Crystal	Space group	Case	Theory	Calculated smallest direct gap [eV]
GaAlSb2	P3m1	-	GW (G0W0@PBE)	0.737
La2SrO4	#12	-	optB88-vdW	2.586
ilmenite-type lithium metaarsenate	#148	-	GW (G0W0@r2SCAN)	6.934
MgZn3S2Se2	R3m	+0.5% uniaxial strain along [0001]	DFT-HSE06	2.615